[r²SCAN+rVV10] Br6 Li2 Se1 [P-31m, no. 162]: mean Bader basin volume (Li) = 3.7 Å³, mean Bader basin volume (Se) = 15.7 Å³, mean Bader basin volume (Br) = 35.1 Å³